DFT results

When an adlayer of NO on Al-terminated NiAl(100) (1.0 nm² cell) is calculated with rev-vdW-DF2 (remark: not checked against measurements; at best metastable in rev-vdW-DF2), the adsorption energy per adsorbate averaged over the adlayer, 4.0 per square nanometre, negative if bound is -3.84 eV and the adsorption energy per adsorbate averaged over the adlayer, 8.0 per square nanometre, negative if bound is -3.80 eV. We ran RPBE//rev-vdW-DF2 on an adlayer of dmbd on Al/Ru-terminated RuAl(110) (1.01 nm² cell, dmbd: 2,3-dimethylbutadiene) (remark: not checked against measurements; at best metastable in rev-vdW-DF2; a forced packing, past saturation) and found that its adsorption energy per adsorbate averaged over the adlayer, 4.9 per square nanometre, negative if bound is 2.09 eV. When an adlayer of cod on Al/Cu-terminated θ-CuAl2(101) (1.88 nm² cell, cod: 1,5-cyclooctadiene) is calculated with RPBE//rev-vdW-DF2 (remark: not checked against measurements; lies above a mixture of thinner and denser layers in rev-vdW-DF2), the adsorption energy per adsorbate averaged over the adlayer, 1.1 per square nanometre, negative if bound is 0.51 eV and the adsorption energy per adsorbate averaged over the adlayer, 2.7 per square nanometre, negative if bound is 0.77 eV.